Formula & Space group & Case & Theory & Remark & Result \\
\hline
C14 Laves phase ScTc2 & P63/mmc & - & r²SCAN, harmonic & - & min. optical phonon freq. at Γ (DFT-r2SCAN, neg. if imag.) 93 cm-1; max. phonon frequency at q = 0 (r2SCAN, without NAC) 302 cm-1; lowest cell-doubling phonon frequency (r2SCAN, negative if imaginary) 32 cm-1; frequency of the leading phonon instability in r²SCAN (negative, 0 if no mode is unstable) 0 cm-1; highest frequency in the r²SCAN phonon dispersion 302 cm-1; r2SCAN phonon frequency averaged over all modes 171 cm-1 \\
MgThSe3 & Cmcm & (021) face & r2SCAN & - & surface energy γ 0.6 J m-2 \\
RbPbAt3 & R3c & (10-17) surface & r²SCAN+rVV10 & perhaps lowered by a distortion & surface energy γ 0.2 J m-2 \\
Ba6PdTi2O11 & Immm & - & r²SCAN+rVV10 & - & total magnetic moment per atom 0.0 Bohr magnetons per atom \\
MnNiAl2 & P4/mmm & - & r2SCAN & - & atomic volume 13 Å³/atom \\
InAl2BiSb2 & P-4m2 & - & r²SCAN+rVV10 & - & total magnetic moment per atom 0.0 Bohr magnetons per atom \\
Mo3O7F2 & Amm2 & - & PBEsol & - & total magnetic moment per atom 0.0 Bohr magnetons per atom \\
lanthanum borogermanate & P3_1 & - & r2SCAN & - & total magnetic moment per atom 0.0 Bohr magnetons per atom \\
ZnAlON & Pna2_1 & (320) face & r2SCAN & - & surface energy γ 1.5 J m-2 \\
Cs4NiPdSbP3 & Amm2 & - & r2SCAN & - & high-frequency dielectric constant ε_∞ (r2SCAN) 7.12 \\
tantalum trifluoride & Pm-3m & - & r²SCAN+rVV10 & - & total magnetic moment per atom 0.5 Bohr magnetons per atom \\
Ti2InO & P63/mmc & spin-orbit: if heavy & anisotropic Eliashberg theory in r²SCAN & - & superconducting transition temperature from anisotropic Eliashberg theory in r2SCAN, including any correction for spin-orbit coupling 15.4 K \\